KZrNO₅ (C2/c, monoclinic) by r2SCAN+D3(BJ)-ATM (remark: doubtful) -> hole effective mass (harmonic mean over directions) 2.285 m₀
SrLaF₅ (C2/c, monoclinic) by HSE06 -> highest Γ-point phonon frequency of the simulation cell 424.9 cm⁻¹
Ba4PoTe3 (Pm-3m), +2.4% biaxial strain in the (001) plane by r2SCAN+D4 -> V/N 46.1 Å3/atom
ZrHfAlC (P3̄m1, trigonal) by PBEsol (remark: without LO-TO splitting) -> top zone-centre optical mode 602 cm⁻¹
Na₃BiS₄ (I4̄2m, tetragonal) by PBEsol (remark: without LO-TO splitting) -> top zone-centre optical mode 320 cm⁻¹
Ti₄PtAg (Cmmm, orthorhombic) by HISS+SOC -> V/N 16.2 Å3/atom
Co₂NiCu₃Sn₆ (R3̄, rhombohedral), at 12 GPa by r2SCAN (remark: without LO-TO splitting) -> top zone-centre optical mode 297 cm⁻¹
Mn2CoAl (F-43m), -1.5% biaxial strain in the (110) plane by HSE06 -> computed band gap Eg 0.00 eV